Computed values

Formula  Case  Functional  Remark  Thermodynamic charge-state transition energy (+2/0) from the valence band top of Al0.25Ga0.75N [eV]
Ga replacing Si near the interface of SiO2 on the polar Al0.25Ga0.75N surfaces  5.8 Å into the amorphous SiO2 from interface 2, the N face, (000-1), of Al0.25Ga0.75N against SiO2, at a site bonded to 4 O  DFT (r2SCAN)  one site in one model; a metastable level in HSE06; includes a wider rearrangement of the stack; involves a charge at which the stack's own anions bond to each other; not converged with the cell's size; the same calculation in HSE06 missed its lab check  0.00